ScCuSe2 in P3m1, trigonal, (11-20) facet, 11.7 Å film by HSE06 -> mean distance to the nearest neighbour 2.456 Å, distance between the film's outermost nuclei 10.14 Å, shortest distance between two atoms 2.375 Å
YIn6, thin (100)-oriented layer, about 10 Å thick, with Zn for the outermost In by PBEsol -> mean distance to the nearest neighbour 2.818 Å, height between the outermost atoms 7.404 Å, distance from a replaced site to the nearest atom of the rest of the film 2.730 Å